DFT results

Task: estimate the r2SCAN-D4/SMD//B3LYP-D4 result for aqueous acid attack by H3O⁺ on cluster-modeled SiCN (Si(OH)3-N(CH3)SiH3) with hydrolytic Si-N bond rupture (1 M etchant, 3 more waters treated explicitly, associative channel) (remark: this method missed its lab check; ωB97M-V's Si-N barriers are far below those from measured etch rates).
Answer: maximum Gibbs energy rise from the reactants or any minimum to a later transition state at 25 °C 30.5 kJ/mol and decadic logarithm of the Eyring–Polanyi rate per bond in s⁻¹ at 25 °C with etchant at 1 mol dm⁻³ 7.5

Task: estimate the harmonic transition-state theory on rev-vdW-DF2 result for the surface reaction Al(CH3)2* + Ti(CH3)Cl3* ⟶ Al(CH3)2Cl* + Ti(CH3)Cl2* on the Al-terminated Al3Ti(110) slab (remark: this method missed its lab check on barriers; further bonds break past the saddle).
Answer: common logarithm of the rate constant of the forward reaction in s⁻¹ per site, at 200 °C and unit coverages 7.5, common logarithm of the rate constant of the forward reaction in s⁻¹ per site, at 300 °C and unit coverages 8.3 and common logarithm of the rate constant of the forward reaction in s⁻¹ per site, at 400 °C and unit coverages 8.9